Calculated properties

dissociation of adsorbed MoO2I into adsorbed MoO2 and I on Mo/Si-terminated tetragonal MoSi2(110)
functional: rev-vdW-DF2
remark: this method missed its lab check; the saddle has no imaginary mode on a rigid slab
activation barrier relative to the adsorbed reactant: 0.47 eV

amorphous Ga-Zn mixed oxide with a molar Ga-to-Zn ratio of 1:2, O atom (neighbours Ga at 1.87 Å (which has 4 O), Zn at 1.94 Å (4 O), Zn at 2.02 Å (4 O), Zn at 2.06 Å (4 O)), undefected host, quenched structure no. 6, broadening width 1 eV, energies corrected to reproduce the experimental peak in ZnO
functional: r2SCAN with half a core hole
remark: not checked against measurements; a learned potential made the glass
O K-edge σ_abs at peak 1 of 3: 1.15 Mb
oxygen K-edge photoabsorption cross section at peak 2 of 3: 1.43 Mb
O K-edge XANES peak cross-section (peak 3 of 3): 0.44 Mb

Ta2N (P-31m), B trapped at a vacancy of Ta, B next to 5 Ta and 2 N, including the vacancy's formation, B taken from B2H6 with release of H2, removed Ta referred to the pure element
functional: PBEsol on rescaled r2SCAN geometries
remark: not checked against measurements; a site further from the vacancy may bind it more
E_sol (no ZPE): 2.93 eV
energy of solution corrected for zero-point vibrations using r2SCAN frequencies: 2.61 eV

beta-Ga2O3 (C2/m), Be on Ga's site next to F on O's site, charge +1, spin 1/2, on the Ga site with 4 O at a mean 1.84 Å and the O site with 3 Ga at a mean 1.91 Å, about C1 symmetry, nucleus: Ga with 4 O at 1.83 to 1.87 Å, 3.25 Å from the atom with the most spin
functional: DFT-HSE06
remark: the isotropic part lacks core polarization
A_iso(⁶⁹Ga): -24.5 MHz
axial hyperfine coupling constant b of ⁶⁹Ga (with A∥ = a + 2b): 0.53 MHz

O adsorbed at the Ni termination of δ-Ni2Si(100) (b < a < c axis convention) in the presence of 13.4 pre-adsorbed Si per nm², cell cross-section 1.05 nm^2
functional: r2SCAN+rVV10//rev-vdW-DF2
remark: the same calculation in rev-vdW-DF2 missed its lab check on clean surfaces
energy of formation from H2O(g) and H2(g): -1.69 eV
change in adsorption energy relative to the clean surface (positive = weaker binding): -1.34 eV

MFM capacitor at 0 V (ferroelectric: Pca21 Hf0.5Zr0.5O2 (111), both electrodes: Rh (111)), 6 cation planes thick, ordered alloy, fcc Rh strained to fit the film, abrupt single-domain model, polarization counted from cubic fluorite, with 1/2 O removed and 1/2 F added for each outermost cation at its top interface, polarized away from the top interface
functional: r2SCAN+rVV10
remark: the same calculation in HSE06 missed its lab check
conduction-band offset from the electrode Fermi level (P away from the interface): 1.75 eV
electron Schottky barrier height with polarization pointing toward the interface: 2.18 eV
hole injection barrier at the electrode from which the polarization points away: 2.81 eV
p-type Schottky barrier with polarisation pointing towards the interface: 2.38 eV

α-cristobalite SiO2(101) with a single-silanol density of 4.9 nm⁻², band of the skeletal bend at CH bonded to two C and Hf (mixed with the bend of CH bonded to two C and Hf; skeletal bend at Hf bonded to 11 C and O; the higher in wavenumber of 2 such; 4 modes per cell) at the reacting site after the step O-H* + HfCp2Me2 → O-Hf(C5H5)2Me* + CH4, supercell cross-section 1.6 nm²
functional: r2SCAN+rVV10
remark: such values missed their lab check in r2SCAN+rVV10; the product may have lower forms
lowest harmonic frequency in the band: 857 1/cm
highest harmonic frequency in the band: 864 1/cm

InP(110) surface without adsorbates, reaction TiCl4 → TiCl3* + Cl* (dissociative adsorption), periodic surface cell, 1.47 nm²
functional: r2SCAN+rVV10
length of the newly formed Ti-P bond in the product: 2.34 Å
length of the newly formed Cl-In bond in the product: 2.38 Å

*CH2CHCHCH → *CH2CHCCH + *H over Rh(100)
functional: RPBE//rev-vdW-DF2
remark: not checked against measurements
reaction energy with each species adsorbed separately: -0.21 eV

monoclinic HfO2 (P2_1/c), Al substitutional on Hf complexed with a Ta substitutional on Hf, minimum-energy configuration at every charge state
functional: DD-r2SCAN
remark: the pair may not be bound; the supercell may bias an open shell's anisotropy; not checked against measurements
biaxial strain coefficient of the formation energy ((001) plane, tensile strain positive) in charge state -2, Fermi energy at the valence-band maximum: 127 meV/%
first derivative of the defect formation energy with respect to tensile strain, [100] uniaxial stress, q = -2, Fermi level pinned at the top of the valence band: -94 meV/%

one Ca atom on free-standing monolayer 1H-WSe2 with two neighbouring empty Se columns
functional: rev-vdW-DF2 on r2SCAN+rVV10 geometries
remark: not checked against measurements; an electronic state is unsure; the highest hop lies on one face, not in the crossing; assumes that the spin changes freely; leaving the opening costs more
cross-layer diffusion barrier starting at the landing site: 2.12 eV

gas-phase ligand exchange Rh(EtCp)(cod) + AlCl3 → Rh(cod)Cl + Al(EtCp)Cl2, cod: 1,5-cyclooctadiene
functional: ωB97M-V//ωB97X-D3(BJ)
remark: not checked against measurements
Δ_rH(298 K): 129.9 kJ/mol
ΔG of reaction at 100 °C and 1 bar: 118.0 kJ/mol
ΔG of reaction at 200 °C and 1 bar: 114.8 kJ/mol
ΔG of reaction at 300 °C and 1 bar: 111.5 kJ/mol
ΔG of reaction at 400 °C and 1 bar: 108.3 kJ/mol

Ir(C2H4)2(acac)/O2/H2 ABC-type thermal ALD process for Ir on Ir(100), doses: 10 Pa for 2 s then 100 Pa for 10 s then 100 Pa for 10 s, with 5 s purges, acac: acetylacetonate
functional: a mean-field microkinetic model on r2SCAN+rVV10//rev-vdW-DF2 (worse than guessing on published processes)
remark: this model missed its lab check; the precursor already loosens a ligand as it lands; the model has no sink for the precursor's carbon, so any that stays limits growth; self-limited growth
net growth per cycle (GPC) of Ir at 100 °C: 0.28 atoms/nm²
net growth per cycle (GPC) of Ir at 200 °C: 1.6 atoms/nm²
net growth per cycle (GPC) of Ir at 300 °C: 1.5 atoms/nm²
net growth per cycle (GPC) of Ir at 400 °C: 1.4 atoms/nm²

vanadium silicide (VSi2) (P6_222), freestanding 1.9 nm thick membrane with (0001) surface orientation, made, 9-atomic-layer film with current flowing along [10-10] at 300 K
functional: PBEsol on rescaled r2SCAN geometries
remark: not checked against measurements
width-normalized ballistic conductance: 8.98 G₀/nm
ballistic Landauer conductance per cross-sectional area G/A: 0.367 ×10¹⁵ S/m²
ballistic conductance per unit area relative to bulk: 0.865
fraction of bulk conductivity at the same constant scattering time: 0.760
majority-spin fraction of the ballistic conductance: 49 %

hydrogen-terminated diamond(111) with one H per top C atom, Cl atom (in Cl3Hf; bonded to Hf; one of 3 alike) of the adsorbed product of the step C-H* + HfCl4 → C-HfCl3* + HCl, at a coverage of 1.14/nm²
functional: HSE06 ΔSCF on r2SCAN+rVV10 geometries
remark: its lab check passed, but had no case like this; the product may have lower forms
Cl 2p3/2 core-level binding energy (CLBE, from the surface's pre-adsorption vacuum level, aligned to one measured peak): 203.82 eV

β-Si3N4 (0001) slab, Si-H coverage 6.0 nm⁻² and NH coverage 6.0 nm⁻², etch step (*N)2(*NH)SiH + HF(g) + NH3(g) → (*N)(*NH)SiHF + *NH + NH3(g) (HF breaking the Si-N back bond (to *N), with NH3 as the proton's relay), supercell cross-section 1.50 nm²
functional: HSE06-D3(BJ)//r2SCAN+rVV10
remark: not checked against measurements
E_coads (both molecules before reaction, negative when bound): -1.09 eV
net energy change from isolated reactants to isolated products: 0.06 eV
E(separated products) − E(separated reactants) at the best site found: -0.34 eV
reaction energy before product desorption (relative to isolated reactants): -0.26 eV

amorphous InGaZnO4 with a low mass density of 5.24 g cm⁻³, metal with a share of the trapped electrons at interstitial H (charge -1; with two electrons trapped on metals)
functional: DFT-r2SCAN
remark: such values missed their lab check, which had only other elements; a learned potential made the glass; some sites may ionize in a larger cell; some sites aren't minima in HSE06; most sites include a lasting rearrangement of the glass; most sites are probably less stable than at charge +1
absolute value of C_Q(¹¹⁵In), averaged over 37 In-occupied sites: 304 MHz
smallest absolute ¹¹⁵In quadrupole coupling constant C_Q among 37 sites where the atom is In: 111 MHz
maximum magnitude of the ¹¹⁵In quadrupolar coupling constant C_Q over 37 In sites: 479 MHz
1σ spread in the magnitude of C_Q(¹¹⁵In) across 37 In sites: 88 MHz
¹¹⁵In NMR quadrupolar coupling magnitude abs(C_Q), averaged over the 14 sites with 4 In–O bonds each: 285 MHz

bare Cu(111), F atom (bonded to P; one of 3 alike) of intact adsorbed PF3, coverage 1.14 per nm²
functional: r2SCAN ΔSCF on r2SCAN+rVV10 geometries
remark: not checked against measurements
ΔBE(F 1s) vs. F bonded to P in PF3(g) (adsorbate-free surface work function Φ added): -2.10 eV
F 1s BE shift, initial-state part (adsorbate-free surface WF added, reference: F bonded to P in gas-phase PF3): 0.58 eV
electronic relaxation part of the work-function-corrected fluorine 1s XPS shift vs. F attached to P in PF3 vapour (Φ of the adsorbate-free surface added): -2.68 eV

gallium nitride (GaN), Zn substitutional on Ga complexed with a F interstitial, charge -1, spin 1/2, about Cs symmetry, nucleus: Ga with 4 N at 1.94 to 1.96 Å, 1.94 Å from the atom with the most spin, mean of 2 alike
functional: DFT-HSE06
⁶⁹Ga quadrupole coupling constant: 18.9 MHz
EFG asymmetry parameter η: 0.66
local spin population from Voronoi analysis: -0.007 electrons
s contribution to the site's PAW-sphere spin magnetisation: -0.004 electrons
PAW-sphere p spin population of the atom: -0.010 electrons
atomic d spin population ρ_d (PAW sphere): 0.004 electrons

reactant complex of the gas-phase oxidative addition Rh(Me-amd)(CO)2 + N2H4 → Rh(Me-amd)(NH2)2(CO)2, singlet; Me-amd: N,N'-dimethylacetamidinate
functional: r2SCAN-D4//ωB97X-D3(BJ)
remark: not checked against measurements
H(298 K) − ΣH(free reactants, 298 K): -25.6 kJ/mol

S/1T-ZrS2 monolayer (single adatom)
functional: r2SCAN+rVV10
remark: this method missed its lab check on barriers
hopping diffusion barrier E_hop along the lowest-barrier direction: 0.611 eV

hexagonal La2O3 (P-3m1), F substitutional on O complexed with a Si substitutional on La, charge +1, spin 1/2, on the O site with 6 La at a mean 2.73 Å, about C1 symmetry, nucleus: La with 7 O at 2.33 to 2.77 Å, 6.69 Å from the atom with the most spin
functional: DFT-HSE06
remark: this charge is never the stable one; the cell is far too small for this state
local spin population from Voronoi analysis: 0.005 electrons
atomic d spin population ρ_d (PAW sphere): 0.003 electrons
f component of the site's PAW-sphere spin magnetisation: 0.002 electrons

CuAu-I ordered InGaAs2 (P-4m2), vacancy of Ga next to interstitial H, In and Ga in alternate (001) planes (the real alloy is mostly random), charge -2, Cs symmetry, local vibrational mode: the highest of 3, mainly a stretch of As-H
functional: DFT-r2SCAN
1D anharmonic fundamental frequency along this mode: 2067 1/cm
anharmonic first-overtone frequency: 4021 1/cm
anharmonically corrected fundamental band position after H-to-D exchange: 1494 1/cm
anharmonic H/D frequency ratio: 1.383
relative anharmonic shift from the harmonic wavenumber: -5.0 %

Ge, substitutional Mg impurity, at the measured lattice, charge -1, spin 1/2, about Cs symmetry, nucleus: Ge with 3 Ge at 2.42 to 2.44 Å and 1 Mg at 2.51 Å, 4.17 Å from the atom with the most spin, mean of 2 alike
functional: PBEsol on HSE06 geometries
remark: not fully relaxed; probably depends on the cell's size; sensitive to the k-mesh; the isotropic part lacks core polarization
⁷³Ge Fermi contact hyperfine interaction: -3.76 MHz
uniaxial part (A∥ − A_iso)/2 of the Ge-73 hyperfine tensor: -1.53 MHz